Simulation summary

PBEsol run on SrTiN2 [P4/nmm, #129], at 20 GPa (remark: doubtful) finished: average electron effective mass = 0.15 m0
PBE run on Pb4Nb2O9 [P-3m1, #164], at 4 GPa finished: average electron effective mass = 0.51 m0
LDA run on In2SeS [P-1, #2] finished: average electron effective mass = 0.24 m0
PBE run on Cu2AlGaSe4 [P-3m1, #164] (remark: doubtful) finished: average electron effective mass = 0.12 m0
r2SCAN+rVV10 run on Li2PBiO6 [R3, #146] finished: average electron effective mass = 0.56 m0
vdW-DF2 run on In2GaAlP4 [R3m, #160], +2.4% strain applied along the [11-20] axis finished: average electron effective mass = 0.10 m0
PBE run on barium yttrium niobate [P4/mmm, #123] (remark: doubtful: the gap is so narrow that the bands may be inverted) finished: average electron effective mass = 0.49 m0
PBE+D3(BJ) run on Cd2SeSO8 [Amm2, #38], ε_biax = +1.6% in the (001) plane, all other strains zero finished: average electron effective mass = 0.41 m0
PBE run on InGaAl2O6 [Cm, #8] finished: average electron effective mass = 0.27 m0
PBE run on In5P4As [I-4, #82] (remark: doubtful: the gap is so narrow that the bands may be inverted) finished: average electron effective mass = 0.02 m0
PBEsol run on tantalum(V) oxide [Pbam, #55] finished: average electron effective mass = 0.69 m0
PBE run on HgZn3S4 [P3m1, #156], -1.5% biaxial strain parallel to (0001) finished: average electron effective mass = 0.13 m0
PBE+D3(BJ) run on Sn2GeSiO8 [Pm, #6], +0.5% biaxial strain parallel to (001) finished: average electron effective mass = 0.20 m0
WC run on GePSe3 [C2/m, #12] finished: average electron effective mass = 0.19 m0
PBE run on KLaTi2O6 [Pmm2, #25], +1.8% shear deformation between [001] and [010] finished: average electron effective mass = 0.59 m0
PBEsol run on Cu4In3GaO8 [P2/m], at 6 GPa finished: average electron effective mass = 0.48 m0
r²SCAN run on TiSiC2 [Cm, #8], ε_biax = +2.4% in the (001) plane, all other strains zero (remark: doubtful) finished: average electron effective mass = 0.66 m0
GLLB-SC run on Ge3Si3N8 [Pm, #6], +3% strain applied along the [100] axis finished: average electron effective mass = 0.36 m0
r2SCAN+D3(BJ) run on SiH [P-3m1, #164] finished: average electron effective mass = 0.31 m0
PBE run on cubic barium titanium oxide [Pm-3m, #221] (remark: doubtful: the differences between the cells may be largely numerical noise or rounding) finished: average electron effective mass = 0.60 m0; vs lab value: BaTiO3 (P4mm): electron mass = 6.5 m_e (n-type)
PBEsol run on Pb2ZrHfO6 [Fm-3m, #225] finished: average electron effective mass = 0.26 m0
PBEsol run on Ba3SrNb2O9 [P6_3/mmc, #194], +1.5% strain applied along the [1-100] axis (remark: doubtful) finished: average electron effective mass = 1.55 m0
r²SCAN run on K2BiAsSnS6 [P3, #143], +1% biaxial strain parallel to (0001) finished: average electron effective mass = 0.63 m0
PBE run on YScAlN3 [P2_1, #4] finished: average electron effective mass = 0.88 m0
mBJ run on CsAgPb2I6 [P4/mmm, #123] (remark: doubtful) finished: average electron effective mass = 0.32 m0
PBE+D3 run on MgZnO2 [P3m1, #156], -1.5% strain applied along the [0001] axis finished: average electron effective mass = 0.27 m0
PBEsol run on MgAl4HfN6 [Cm] finished: average electron effective mass = 0.99 m0
PBEsol run on YInAl2N4 [Pmm2, #25] (remark: doubtful) finished: average electron effective mass = 0.31 m0
WC run on titanium orthosilicate [F-43m, #216] finished: average electron effective mass = 3.63 m0
PBE run on chromatite (calcium chromate(VI)), -1.5% biaxial strain parallel to (001) finished: average electron effective mass = 1.37 m0
PBE run on GeSiN2O [Cm, #8], -1% strain applied along the [100] axis finished: average electron effective mass = 0.45 m0
vdW-DF-C09 run on WMoS2Se2 [P3m1, #156] finished: average electron effective mass = 0.55 m0